Computed values

formula; symmetry; system; method; remark; result
HfZrSe4S2; Pm; -; r2SCAN+rVV10; without LO-TO splitting; highest phonon wavenumber at q = 0 (without LO–TO splitting) 339 cm^-1
Ta2ReOs; Fm-3m; -; PBEsol; -; formation energy -0.33 eV atom⁻¹
CaMg4Ge3; P4/mmm; element: Ca; PBEsol, harmonic; -; one-dimensional root mean square displacement of calcium atoms at 298 K (PBEsol) 0.140 angstrom
YSc2Se3I3; Pmmn; -; r2SCAN+rVV10; -; average volume per atom 32.4 Å³/atom